Simulation summary

CaBGeN in P4/nmm; PBEsol; DOS near E_F (about ±0.2 eV) 0.147 states/eV per atom
Si2CGe in P-4m2; PBE+D3; DOS near E_F (about ±0.2 eV) 0.200 states/eV per atom
AuScSTe in R3m; AM05 (remark: doubtful); DOS near E_F (about ±0.2 eV) 0.043 states/eV per atom
hcp Cu in P6_3/mmc, started as hcp; rev-vdW-DF2; DOS near E_F (about ±0.2 eV) 0.336 states/eV per atom; mean Fermi speed 9.548 10⁵ m/s